Calculated properties

We ran r2SCAN meta-GGA on TiPdPtGa [F-43m] and found that its average volume of titanium atoms by Bader partitioning is 9.4 Å^3, its average volume of palladium atoms by Bader partitioning is 17.3 Å^3, its average volume of platinum atoms by Bader partitioning is 21.1 Å^3 and its average volume of gallium atoms by Bader partitioning is 12.4 Å^3.